DFT results

BaRhO6I in P312 (external pressure of 10 GPa) was studied in PBEsol+DMFT, where its largest paramagnetic-state d-shell local moment at long times equals 0.017 μ_B and its largest equal-time local magnetic moment of any d shell equals 1.026 μ_B. MoGaO4 in Cmmm was studied in PBEsol+DMFT, where its largest paramagnetic-state d-shell local moment at long times equals 0.241 μ_B, its largest equal-time local magnetic moment of any d shell equals 1.595 μ_B and its m*/m_band equals 1.223. Within PBEsol+DMFT, LaNiAs2 in P4/nmm (+2% biaxial strain in (001), no Poisson relaxation) is found to have a largest paramagnetic-state d-shell local moment at long times of 0.099 μ_B, a largest equal-time local magnetic moment of any d shell of 1.008 μ_B and a m*/m_band of 1.212. Fe4C2AsSe in P-6m2 was studied in PBEsol+DMFT, where its largest paramagnetic-state d-shell local moment at long times equals 0.863 μ_B, its largest equal-time local magnetic moment of any d shell equals 1.928 μ_B and its m*/m_band equals 1.922. Within PBEsol+DMFT, MnFe2Co3 in C2/m is found to have a largest paramagnetic-state d-shell local moment at long times of 2.750 μ_B and a largest equal-time local magnetic moment of any d shell of 3.150 μ_B. CrIrPd6 in P4/mmm was studied in PBEsol+DMFT, where its largest paramagnetic-state d-shell local moment at long times equals 4.209 μ_B and its largest equal-time local magnetic moment of any d shell equals 4.316 μ_B. CsRbNbCl4Br2 in I-4m2 (uniaxial [001] strain of -1.5%) was studied in PBEsol+DMFT, where its largest paramagnetic-state d-shell local moment at long times equals 0.922 μ_B and its largest equal-time local magnetic moment of any d shell equals 1.613 μ_B. Fe2Ru9Cu in P4/mmm was studied in PBEsol+DMFT, where its largest paramagnetic-state d-shell local moment at long times equals 0.649 μ_B, its largest equal-time local magnetic moment of any d shell equals 1.993 μ_B and its m*/m_band equals 1.403. Within PBEsol+DMFT, TiAl3-type VPd3 is found to have a largest paramagnetic-state d-shell local moment at long times of 1.051 μ_B, a largest equal-time local magnetic moment of any d shell of 2.207 μ_B and a m*/m_band of 1.819. Ru2Ir9Co in P4/mmm (external pressure of 4.5 GPa) was studied in PBEsol+DMFT, where its largest paramagnetic-state d-shell local moment at long times equals 0.384 μ_B, its largest equal-time local magnetic moment of any d shell equals 1.565 μ_B and its m*/m_band equals 1.137. MnRh2Ge4 in P4/mmm was studied in PBEsol+DMFT, where its largest paramagnetic-state d-shell local moment at long times equals 1.628 μ_B, its largest equal-time local magnetic moment of any d shell equals 2.422 μ_B and its m*/m_band equals 2.352. distrontium cuprate in Immm (biaxially strained by +1.5% in the (100) plane) was studied in PBEsol+DMFT, where its largest paramagnetic-state d-shell local moment at long times equals 0.145 μ_B, its largest equal-time local magnetic moment of any d shell equals 0.758 μ_B and its m*/m_band equals 1.617. SrNbPS2 in P4/mmm was studied in PBEsol+DMFT, where its largest paramagnetic-state d-shell local moment at long times equals 0.072 μ_B, its largest equal-time local magnetic moment of any d shell equals 1.692 μ_B and its m*/m_band equals 1.036. Within PBEsol+DMFT, BaLaTi2O6 in P4/mmm (external pressure of 15 GPa) is found to have a largest paramagnetic-state d-shell local moment at long times of 0.165 μ_B, a largest equal-time local magnetic moment of any d shell of 1.260 μ_B and a m*/m_band of 1.320. MnPd3Zn4 in P4/mmm was studied in PBEsol+DMFT, where its largest paramagnetic-state d-shell local moment at long times equals 2.915 μ_B and its largest equal-time local magnetic moment of any d shell equals 3.160 μ_B. ScFeC2 in Amm2 (+1.6% biaxial strain in (001), no Poisson relaxation) was studied in PBEsol+DMFT, where its largest paramagnetic-state d-shell local moment at long times equals 0.560 μ_B, its largest equal-time local magnetic moment of any d shell equals 1.806 μ_B and its m*/m_band equals 1.565. Within PBEsol+DMFT, Cr3Au5 in Cmmm (external pressure of 6 GPa) (remark: not the ground state) is found to have a largest paramagnetic-state d-shell local moment at long times of 4.360 μ_B and a largest equal-time local magnetic moment of any d shell of 4.441 μ_B. Ti5MoSi2 in P-4m2 was studied in PBEsol+DMFT, where its largest paramagnetic-state d-shell local moment at long times equals 0.235 μ_B, its largest equal-time local magnetic moment of any d shell equals 1.744 μ_B and its m*/m_band equals 1.216. Within PBEsol+DMFT, Mg3TiRh4 in P4/mmm is found to have a largest paramagnetic-state d-shell local moment at long times of 0.053 μ_B, a largest equal-time local magnetic moment of any d shell of 1.543 μ_B and a m*/m_band of 1.111. Fe5Si in P-62m (-0.5% biaxial strain in the (0001) plane) was studied in PBEsol+DMFT, where its largest paramagnetic-state d-shell local moment at long times equals 0.767 μ_B, its largest equal-time local magnetic moment of any d shell equals 1.914 μ_B and its m*/m_band equals 2.023. NbWS4 in P2/m was studied in PBEsol+DMFT, where its largest paramagnetic-state d-shell local moment at long times equals 0.116 μ_B, its largest equal-time local magnetic moment of any d shell equals 1.676 μ_B and its m*/m_band equals 1.043. Within PBEsol+DMFT, Nb2FeCo2 in Immm is found to have a largest paramagnetic-state d-shell local moment at long times of 1.142 μ_B, a largest equal-time local magnetic moment of any d shell of 2.058 μ_B and a m*/m_band of 1.904. BaCo2Si in P63/mmc was studied in PBEsol+DMFT, where its largest paramagnetic-state d-shell local moment at long times equals 0.462 μ_B, its largest equal-time local magnetic moment of any d shell equals 1.412 μ_B and its m*/m_band equals 1.707. Ir2Co2NiAl5 in C2/m was studied in PBEsol+DMFT, where its largest paramagnetic-state d-shell local moment at long times equals 0.321 μ_B, its largest equal-time local magnetic moment of any d shell equals 1.357 μ_B and its m*/m_band equals 1.432. RuPN in Pmn21 (Pm atomic arrangement) was studied in PBEsol+DMFT, where its largest paramagnetic-state d-shell local moment at long times equals 0.000 μ_B, its largest equal-time local magnetic moment of any d shell equals 1.449 μ_B and its m*/m_band equals 1.083. Mo4Au3O12 in Im-3 (-1% biaxial strain in the (001) plane) was studied in PBEsol+DMFT, where its largest paramagnetic-state d-shell local moment at long times equals 0.175 μ_B, its largest equal-time local magnetic moment of any d shell equals 1.649 μ_B and its m*/m_band equals 1.183. FeAg2 in Pnma was studied in PBEsol+DMFT, where its largest paramagnetic-state d-shell local moment at long times equals 2.398 μ_B and its largest equal-time local magnetic moment of any d shell equals 2.662 μ_B. Within PBEsol+DMFT, ordered Mg0.5Zn1.5CuO3 in P31m is found to have a largest paramagnetic-state d-shell local moment at long times of 0.949 μ_B and a largest equal-time local magnetic moment of any d shell of 0.978 μ_B. Within PBEsol+DMFT, Sc2OsPd in P4/mmm (using the Sc2OsNi cell parameters) is found to have a largest paramagnetic-state d-shell local moment at long times of 0.010 μ_B, a largest equal-time local magnetic moment of any d shell of 0.748 μ_B and a m*/m_band of 1.003. MnCo2Al2Ga2 in F222 was studied in PBEsol+DMFT, where its largest paramagnetic-state d-shell local moment at long times equals 1.590 μ_B, its largest equal-time local magnetic moment of any d shell equals 2.373 μ_B and its m*/m_band equals 2.814. Ba2LaRuO6 in R-3 (+3% uniaxial deformation along [0001], cell otherwise fixed) was studied in PBEsol+DMFT, where its largest paramagnetic-state d-shell local moment at long times equals 2.400 μ_B and its largest equal-time local magnetic moment of any d shell equals 2.711 μ_B. Mn3NbZn8 in P3m1 (external pressure of 10 GPa) was studied in PBEsol+DMFT, where its largest paramagnetic-state d-shell local moment at long times equals 3.203 μ_B and its largest equal-time local magnetic moment of any d shell equals 3.394 μ_B.